Task: estimate the DFT-LDA result for AsS₂ in Pa3̄.
Answer: N(E) within ~0.4 eV of E_F 0.656 states/eV per atom and E − E(C2/m) 237.0 meV atom⁻¹

Q: What does hybrid DFT (HSE06) give for ZrMo₂SnS₈ in P2/m (at p = 4 GPa)?
A: The N(E) within ~0.4 eV of E_F is 0.176 states/eV per atom.

Q: What does optB88-vdW give for Nb₃Si₅C₈ in P3m1?
A: The N(E) within ~0.4 eV of E_F is 0.352 states/eV per atom.

Task: estimate the DFT (PBEsol) result for D024 TiPt3 in P63/mmc.
Answer: N(E) within ~0.4 eV of E_F 0.560 states/eV per atom

Q: What does DFT (r2SCAN) give for Co₃RuNi₄Si₄ in P1̄?
A: The N(E) within ~0.4 eV of E_F is 0.762 states/eV per atom.

Q: What does hybrid DFT (HSE06) give for Mg2WN3 in C2/c?
A: The N(E) within ~0.4 eV of E_F is 0.087 states/eV per atom.

Q: What does r2SCAN+rVV10 give for CoRuZrSi2 in F222?
A: The N(E) within ~0.4 eV of E_F is 0.457 states/eV per atom.

Q: What does optB88-vdW give for Ca₃La₆BC₂Pb₃ in C2/m?
A: The N(E) within ~0.4 eV of E_F is 0.496 states/eV per atom.

Task: estimate the r2SCAN+rVV10 result for TaW3Se8 in Imm2 (+0.5% uniaxial strain along [100]).
Answer: N(E) within ~0.4 eV of E_F 0.253 states/eV per atom

Task: estimate the hybrid DFT (HSE06) result for Pt₃ZnPbSb in P2₁/m.
Answer: N(E) within ~0.4 eV of E_F 0.301 states/eV per atom

Task: estimate the hybrid DFT (HSE06) result for LuIn₂ in P6/mmm.
Answer: N(E) within ~0.4 eV of E_F 0.320 states/eV per atom

Task: estimate the rev-vdW-DF2 result for TiMo₃S₂Te₆ in P3m1 (at p = 3 GPa).
Answer: N(E) within ~0.4 eV of E_F 0.390 states/eV per atom

Q: What does SCAN+rVV10 give for Cu₄Ag₂Al₉ in C2/m?
A: The N(E) within ~0.4 eV of E_F is 0.307 states/eV per atom.

Q: What does WC give for Mg2HfZrRh2Ga2 in Fmm2?
A: The N(E) within ~0.4 eV of E_F is 0.483 states/eV per atom.

Task: estimate the MS-PBEl result for Rh₁₀HfGe₅ in Pm.
Answer: N(E) within ~0.4 eV of E_F 0.463 states/eV per atom

Q: What does DFT (PBEsol) give for FeCo₂B in Pnma ((010)-plane biaxial strain: -1.2%)?
A: The N(E) within ~0.4 eV of E_F is 0.945 states/eV per atom, the DOS spin polarization near E_F is -49.95 %, the largest atomic spin magnetic moment is 2.220 μB, the E(ε) − E(0) is 2.330 meV atom⁻¹ and the average in-plane stress (tensile positive) is -3.411 GPa.

Q: What does DFT (PBEsol) give for Fe₁₀CoPd in P1̄?
A: The N(E) within ~0.4 eV of E_F is 0.836 states/eV per atom, the DOS spin polarization near E_F is -10.43 % and the largest atomic spin magnetic moment is 2.628 μB.

Task: estimate the DFT (r2SCAN) result for Nb₂Sn₃SSe₉ in P3m1.
Answer: N(E) within ~0.4 eV of E_F 0.282 states/eV per atom

Task: estimate the hybrid DFT (HSE06) result for CoZr₄N₅ in I4/m (antiferromagnetic order between adjacent (110) planes).
Answer: N(E) within ~0.4 eV of E_F 0.177 states/eV per atom, largest atomic spin magnetic moment 2.158 μB and energy difference ΔE relative to the calculation started from ferromagnetic (FM) order 38.92 meV per Co atom

Q: What does WC give for WVO₄ in I4₁md (+3% uniaxial strain parallel to [100])?
A: The N(E) within ~0.4 eV of E_F is 0.410 states/eV per atom.

Q: What does hybrid DFT (HSE06) give for TiV15 in Pm-3m?
A: The N(E) within ~0.4 eV of E_F is 1.274 states/eV per atom.

Q: What does hybrid DFT (HSE06) give for Sn₃Pb₂Si in P3m1?
A: The N(E) within ~0.4 eV of E_F is 0.126 states/eV per atom.

Q: What does DFT (PBEsol) give for D022 VPt₃ in I4/mmm (spin polarization neglected)?
A: The N(E) within ~0.4 eV of E_F is 1.006 states/eV per atom and the energy relative to the ferromagnetically initialized configuration is 4.75 meV per V atom.

Task: estimate the vdW-DF-cx result for Fe₃CoNi₁₂ in P4/mmm.
Answer: N(E) within ~0.4 eV of E_F 1.037 states/eV per atom, DOS spin polarization near E_F -65.26 % and largest atomic spin magnetic moment 2.883 μB